Computed values

[harmonic transition-state theory on RPBE//rev-vdW-DF2] reaction Rh(CH2CHCHCH2)(Cp)* → Rh(cyclo[CCHCHCHCH])(CH2CHCHCH2)* + H* on Rh(111) precovered with 7.6 CO per nm², lateral cell area: 1.57 nm² (remark: an adsorbate's ring lies on the surface, and has nearly left its metal; the barrier may be too low, as DFT didn't follow the whole path; may be too fast, as any rise to the separated fragments isn't counted; the reactant is unbound in this method, so this means little): log10 of the forward rate constant in s⁻¹ (200 °C) = 5.8, log10 of the forward rate constant in s⁻¹ (300 °C) = 7.1, log10 of the forward rate constant in s⁻¹ (400 °C) = 8.0